First-principles data

1. aqueous substitution reaction between H₃PO₄ and Si(OH)₃(OSi(OH)₃) yielding Si(OH)₃(OP(O)(OH)₂) and Si(OH)₄, 1 M in pure H2O, no dissociation, no explicit solvent waters: r²SCAN-D4/SMD//B3LYP-D4 (remark: checked against only a few measurements) Gibbs free energy change for the reaction at 25 °C 7.6 kJ/mol
2. the aqueous conversion of [Fe(NH2OH)2(H2O)4]²⁺ (octahedral, quintet, ligand bound by 2 O on N, protonated at amine N ×2) to [Fe(NH2OH)2(H2O)3]²⁺ (trigonal bipyramidal, quintet, ligand bound by 2 O on N, protonated at amine N ×2), balanced by liquid water; ligand, in any protonation state: hydroxylamine: LC-ωPBE-D3(BJ)/SMD//B3LYP-D4 with no outer waters (remark: not checked against measurements) standard Gibbs energy change (ΔG°, 25 °C) 2.1 kJ/mol
3. clean (001) face of TiSi₂ in the C54 structure, C atom (bonded to H, C and S, and to Si of the surface; one of 2 alike) of intact adsorbed thiophene, coverage 0.64 × 10¹⁴ cm⁻²: r²SCAN+rVV10 (remark: the thin slab distorts; the surface is metastable, as it has a lower form) C–H bond length 1.09 Å, r(C-C) 1.49 Å, C–S bond length 1.84 Å, C–Si(surf) bond length 1.95 Å, vertical distance above the highest heavy atom of the adsorbate-free surface 2.1 Å
4. methylated amorphous SiO2 (a model of SiOCH), with 2.8 Si-CH3 and 1.4 OH per nm², reaction [C5H9N2]* + RuO4 → [C5H9N2]O2RuO2* at a full inhibitor layer of 1,3-dimethylimidazol-2-ylidene (bound by IMe + H* → C5H9N2*; 0.7 per nm²), 1.45 nm² cell, gas at 10 Pa: transition-state theory on r²SCAN+rVV10 (remark: not checked against measurements; a product has no bond to the surface, and might desorb; an unconfirmed saddle; one patch of a glass that a learned potential made; the product can fall back, so it assumes a further step that takes 1 s; the slab may have a lower form; with estimated vibrations) log₁₀ of the net reaction rate per surface site (s⁻¹) at 150 °C, side reactions ignored -3.0, log₁₀ of the net reaction rate per surface site (s⁻¹) at 250 °C, side reactions ignored -3.0, log₁₀ of the net reaction rate per surface site (s⁻¹) at 350 °C, side reactions ignored -4.5
5. aqueous half-reaction [Sb(OH)4(H2O)2]⁺ + 2 H⁺ + 2 e⁻ ⇌ [Sb(OH)2(H2O)2]⁺ + 2 H2O: r²SCAN-D4/SMD//B3LYP-D4 with no outer waters (remark: the same calculation in ωB97M-V/SMD missed its lab check; the method's mean absolute error on like measurements is 0.26 V) standard reduction potential E° versus the standard hydrogen electrode 0.72 V
6. the gas-phase dissociation RuMe4 → RuMe3 + CH3: ωB97M-V//ωB97X-D3(BJ) (remark: not checked against measurements) bond strength (BDE, 0 K) 2.56 eV
7. reactant complex of the gas-phase abstraction Ru(dmbd)(CO)3 + CH3 → Ru(CH3C(CH2)C(CH2)CH2)(CO)3 + CH4, doublet; dmbd: 2,3-dimethylbutadiene: PW6B95-D3(BJ)//ωB97X-D3(BJ) (remark: not checked against measurements) enthalpy relative to the separated reactants at 298 K -6.3 kJ/mol
8. nitrogen–lanthanum neutral-atom pair in isolation, lowest-lying state found, measured from the free-atom dissociation limit: scalar-relativistic LDA (remark: not checked against measurements) E_int at R = 1.1 Å 28.31 eV, E_int at R = 1.2 Å 12.36 eV, E_int at R = 1.3 Å 2.936 eV, E_int at R = 1.4 Å -2.487 eV, E_int at R = 1.5 Å -5.492 eV
9. amorphous Al₂O₃ surface bearing 7.2 OH groups per nm², reaction O-H* + Hf(NMe2)4 → O-Hf(NMe2)3* + HNMe2 (Hf(NMe2)4 = tetrakis(dimethylamido)hafnium) at a full inhibitor layer of aniline (bound by aniline + OH* → C6H6N* + H2O; 4.5 per nm²), less one molecule per cell,, 10 Pa gas pressure, 1.11 nm² cell: transition-state theory on optB88-vdW//r²SCAN+rVV10 (remark: not checked against measurements; from a constrained structure, not a true saddle; one patch of a glass that a learned potential made; the slab has a lower form; with estimated vibrations) common logarithm of the forward reaction rate coefficient (per second, from the adsorbed state) at 250 °C -35.9
10. layered hexagonal GaN doped with 16.7 cat% Sc, held flat, Ga₄₀Sc₈N₄₈ SQS supercell, one configuration, coherent with wurtzite (0001) at +2% biaxial strain: DFT-r2SCAN (remark: not checked against measurements) lattice constant a 3.307 Å, c-axis lattice constant 4.807 Å
11. amorphous In-Zn oxide (In:Zn = 1:5), O atom (bonded to 4 Zn; 3.03 Å from the defect) at interstitial H (charge -1; as H on metal; nearest metals Zn at 1.6 Å, Zn at 1.9 Å, Zn at 2.4 Å, Zn at 2.4 Å and Zn at 2.9 Å): DFT-r2SCAN (remark: such values missed their lab check; a learned potential made the glass; usually not the lowest form at this charge) ¹⁷O quadrupole coupling constant (C_Q) -3.04 MHz, quadrupolar asymmetry parameter ηQ 0.58
12. cassiterite (SnO₂), F_O–V_Sn pair, charge -2, spin 1/2, about C1 symmetry, nucleus: Sn with 6 O at 2.02 to 2.08 Å, 2.07 Å from the atom with the most spin: r²SCAN on HSE06 geometries Voronoi spin population of the atom -0.007 electrons